Task: estimate the r2SCAN meta-GGA result for the polar Pca2₁ phase of Hf0.5Zr0.5O2 with 6.25 cat.% La and compensating vacancies on 1.56% of O sites ((111) film biaxially strained by -2%, one Hf15Zr15La2O63 SQS, P reversal in 32 f.u., lowest path found, path unconstrained) (remark: not checked against measurements).
Answer: ΔEsw (switching barrier) 47.2 meV per formula unit